Calculated properties

Compound	Space group	Case	Functional	Result
orthorhombic Ni3Ru3Ta2	Pmmm, No. 47	-	PBE+rVV10L	formation energy per atom -0.29 eV/atom
trigonal Al2GaPAs2	P3m1, No. 156	under 3 GPa pressure	DFT-PBEsol	unit-cell parameter a 3.913 Å; cell length c 9.591 Å; density ρ 3.976 g/cm^3; average nearest-neighbor distance 2.379 Å; minimum first-shell coordination distance d_min of P 2.336 Å; largest P–ligand distance in the first coordination shell 2.372 Å
Mo2ZrN3	P-3m1	+2% biaxial strain in the (0001) plane, other dimensions held	PET-MAD-S 1.6 (machine-learned potential)	E(ε) − E(0) 16.60 meV per atom; mean in-plane stress (negative in compression) 11.97 GPa
L12 InLa3	Pm-3m, No. 221	-	RPBE	DOS near E_F (about ±0.2 eV) 1.533 states/eV per atom